r²SCAN gives La$_2$Ru$_2$Zn$_{15}$ (R$\bar{3}$m, No. 166) an interband ε$_2$ at 0.5 eV of 111, an interband ε$_2$ at 0.75 eV of 80, an interband ε$_2$ at 1 eV of 53, an interband ε$_2$ at 1.25 eV of 42, an interband ε$_2$ at 1.5 eV of 32 and an interband ε$_2$ at 2 eV of 23. r²SCAN predicts that ordered Hf$_{0.5}$Ti$_{0.5}$O$_2$ (I$\bar{4}$m2, No. 119) has an effective mass of electrons of 0.94 m_e. r²SCAN predicts that Ca$_2$PdAuAs$_2$ (P$\bar{6}$m2, No. 187) (remark: metallic, and in good metals electrons carry most of the heat) has a B/G ratio of 2.34, a longitudinal wave speed c$_L$ of 4.11 km/s, a transverse sound velocity of 2.14 km/s, an average elastic wave velocity v$_m$ of 2.40 km/s, a Debye temperature (Θ$_D$) of 255 K and a minimum lattice contribution to the thermal conductivity of 0.60 W/(m·K). r²SCAN predicts that RbPdH$_3$ (P6$_3$/mmc, No. 194) has a Re(ε) at 633 nm of -0.13 and an Im(ε) at 633 nm of 0.30. r²SCAN+rVV10 gives LiMn3Se2S4 (P-3m1) a L* value of 69, a CIELAB red-green coordinate a* of -2, a CIE b* of 4 and a C*$_{ab}$ of 5. r²SCAN predicts that SrIrGaAl$_3$ (Pmma, No. 51) has an abs. cross section per particle volume (small sphere in water, 400–700 nm) of 10 μm²/μm³ and an abs. cross section per particle volume (small sphere in water, 700–1350 nm) of 5.8 μm²/μm³. r²SCAN gives NaBa$_4$B$_{10}$O$_{18}$ClF$_2$ (P2$_1$/c, No. 14) a Cl 3p orbital occupancy per atom of 5.8, a VBM-referenced center of mass of the occupied Cl 3p partial DOS of -0.57 eV, a F 2p orbital occupancy per atom of 5.8 and a VBM-referenced center of mass of the occupied F 2p partial DOS of -2.24 eV. r²SCAN gives Sc4Mg3Cu (P4/mmm) a stiffness coefficient c$_{11}$ of 103 GPa, a stiffness coefficient c$_{12}$ of 25.1 GPa, a stiffness coefficient c$_{13}$ of 48.5 GPa, a stiffness coefficient c$_{33}$ of 62.3 GPa, a stiffness coefficient c$_{44}$ of 54.5 GPa and a stiffness coefficient c$_{66}$ of 25.5 GPa. r²SCAN gives Sc$_5$HfGa$_3$ (P6$_3$/mcm, No. 193) a total magnetic moment per atom of 0.35 Bohr magnetons per atom. r²SCAN gives ZrNiBC (P4/nmm, No. 129) a spectral width of the hyperbolic regime of 0.00 eV and a ⟨ε$_2$^inter⟩ (800–2500 nm) of 23. r²SCAN gives EuSc3B4O12 (C2/c) (remark: elastically unstable) a stiffness coefficient c$_{11}$ of 168 GPa, a stiffness coefficient c$_{12}$ of 135 GPa, a stiffness coefficient c$_{13}$ of 117 GPa, a stiffness coefficient c$_{22}$ of 326 GPa, a stiffness coefficient c$_{23}$ of 98.6 GPa and a stiffness coefficient c$_{33}$ of 230 GPa. r²SCAN predicts that Sr2Ir3AgSb4 (P-4m2) has a Re(ε) at 633 nm of -3.3 and an Im(ε) at 633 nm of 8.6. r²SCAN+rVV10 shifted to the HSE06 gap gives AlHCl$_4$ (C2/c, No. 15) a lowest photon energy with direct absorption coefficient α$_{dir}$ ≥ 1 μm⁻¹ of 6.91 eV, a calculated absorption onset relative to the band gap of 0.16 eV, a lowest photon energy with direct absorption coefficient α$_{dir}$ ≥ 10 μm⁻¹ of 7.33 eV, an optical absorption coefficient for vertical transitions at a wavelength of 589 nm of 0.00 per μm and an ideal solar cell efficiency for a 0.5 μm thick absorber with direct absorption only of 0.0 %. r²SCAN+rVV10 predicts that Tl$_3$U$_2$NpSe$_6$ (C2/m, No. 12) has a Tl 6s orbital occupancy per atom of 1.9, a VBM-referenced center of mass of the occupied Tl 6s partial DOS of -5.72 eV, a Tl 6p orbital occupancy per atom of 0.9, a U 6d orbital occupancy per atom of 2.0, a U 5f orbital occupancy per atom of 3.1 and a VBM-referenced center of mass of the occupied U 5f partial DOS of -0.54 eV. r²SCAN predicts that ZrSiAs2 (Pm) has an average QTAIM charge of Zr of 1.69 e, an average QTAIM charge of Si of 0.48 e and an average QTAIM charge of As of -1.08 e. r²SCAN predicts that Sc$_6$IrAs$_2$ (P$\bar{6}$2m, No. 189) has a total magnetic moment per atom of 0.40 Bohr magnetons per atom. r²SCAN predicts that CaAgAu (C2/m) has an abs. cross section per particle volume (small sphere in water, 400–700 nm) of 30 μm²/μm³ and an abs. cross section per particle volume (small sphere in water, 700–1350 nm) of 8.1 μm²/μm³. r²SCAN gives Ba$_2$NF (Fd$\bar{3}$m, No. 227) a Ba 5p orbital occupancy per atom of 5.9, a VBM-referenced center of mass of the occupied Ba 5p partial DOS of -12.58 eV, a N 2p orbital occupancy per atom of 4.8, a VBM-referenced center of mass of the occupied N 2p partial DOS of -0.44 eV, a F 2p orbital occupancy per atom of 5.7 and a VBM-referenced center of mass of the occupied F 2p partial DOS of -5.72 eV. r²SCAN predicts that Y$_3$Mg$_3$Zn$_2$Al (P$\bar{6}$2m, No. 189) has a principal component of the electric field gradient at the zinc site of -3.01 ×10²¹ V/m², an electric field gradient asymmetry η at the zinc nucleus of 0.00, an absolute value of eQV_zz/h at the zinc nucleus of 8.87 MHz, a highest-frequency Zn NQR line of 2.66 MHz, a principal component of the electric field gradient at the aluminum site of -0.86 ×10²¹ V/m² and an electric field gradient asymmetry η at the aluminum nucleus of 0.00. r²SCAN+rVV10 predicts that C$_{36}$H$_{36}$N$_2$Si$_2$ (P$\bar{1}$, No. 2) has a stiffness coefficient c$_{11}$ of 18.0 GPa, a stiffness coefficient c$_{12}$ of 12.6 GPa, a stiffness coefficient c$_{13}$ of 9.1 GPa, a stiffness coefficient c$_{22}$ of 20.6 GPa, a stiffness coefficient c$_{23}$ of 12.8 GPa and a stiffness coefficient c$_{33}$ of 14.1 GPa. r²SCAN gives Rb$_2$IrBr$_2$F$_4$ (I4/mmm, No. 139) an Ir–F nearest-neighbor distance of 1.94 Å, an Ir–Br nearest-neighbor distance of 2.48 Å and a Rb–F nearest-neighbor distance of 3.29 Å. r²SCAN gives La$_8$Y$_2$Mg (C2/m, No. 12) a DOS at E$_F$ of 1.34 per eV per atom. r²SCAN gives SnGe$_2$O$_6$ (C2/c, No. 15) an effective mass of holes along c* of 1.9 m_e, a m*$_h$,b of 5.3 m_e and a hole effective mass along [100] of 11 m_e. r²SCAN+rVV10 gives K$_3$La$_3$SnS$_8$ (R$\bar{3}$m, No. 166) an avg. Bader vol. (K) of 21.7 Å3, an avg. Bader vol. (La) of 21.6 Å3, an avg. Bader vol. (Sn) of 15.4 Å3 and an avg. Bader vol. (S) of 34.9 Å3. r²SCAN gives Pt3Zn (C2/m) an interband ε$_2$ at 3 eV of 12 and an interband ε$_2$ at 5 eV of 5.5. r²SCAN gives Ca$_4$Cu$_4$Si$_3$ (Cmcm, No. 63) a DOS at E$_F$ of 0.33 per eV per atom. r²SCAN gives La$_2$AgZn$_4$Ga$_3$ (P$\bar{4}$m2, No. 115) a Zn 3d orbital occupancy per atom of 9.9, an occupied Zn 3d band centre relative to E$_F$ of -7.40 eV, a Ga 4s orbital occupancy per atom of 1.4, an occupied Ga 4s band centre relative to E$_F$ of -6.40 eV, a Ga 4p orbital occupancy per atom of 2.9 and an occupied Ga 4p band centre relative to E$_F$ of -2.34 eV. r²SCAN+rVV10 predicts that Rb$_2$LiLuSb$_2$ (Ibam, No. 72) has an E_above_hull of 0.0 meV atom⁻¹, an atomization energy per atom of 3.09 eV atom⁻¹, a mass density of 4.65 g/cm3 and a formation energy with SOC of -0.847 eV atom⁻¹. r²SCAN gives VWFe$_2$ (P4/mmm, No. 123) an unsigned on-site spin magnetic moment (V, w/ SOC) of 1.17 μ_B, an unsigned on-site spin magnetic moment (Fe, w/ SOC) of 2.44 μ_B and a net μ$_{spin}$ (SOC) of 3.16 μB per formula unit. r²SCAN+U gives CaMn$_2$Si$_4$O$_{12}$ (P1, No. 1) a formation energy of -2.85 eV atom⁻¹. r²SCAN gives LiAg2Bi3S6 (C2/m) a m*$_{DOS}$ (electrons) of 0.39 m_e, an effective conduction band density of states (300 K) of 6e+18 per cm³, an energy offset of the second conduction band from the first of 0.49 eV, a hole eff. mass of 0.50 m_e, a hole density-of-states effective mass of 1.8 m_e and an effective density of states in the valence band at 300 K of 5.8e+19 per cm³. r²SCAN+U gives Fr$_2$MnF$_6$ (Fm$\bar{3}$m, No. 225) an E_above_hull of 0.0 meV atom⁻¹, a mass density of 5.33 g/cm3 and a formation energy with SOC of -2.914 eV atom⁻¹.